DFT results

zirconium molybdenum nitride (Zr3MoN4) [Cmmm], -0.75% [010] uniaxial strain
functional: PBEsol
volume: 11 Å³ per atom